Computed values

| crystal | case | functional | remark | +1/0 CTL referenced to the VBM of amorphous Si₃N₄ [eV] |
|---|---|---|---|---|
| a Si dangling bond (backed by three N) near the interface of SiO2 on Si3N4 (model 2) | 5.4 Å into the amorphous Si3N4 from interface 1 | HISS | one site in one model; a metastable level in HSE06; the same calculation in HSE06 missed its lab check | 2.26 |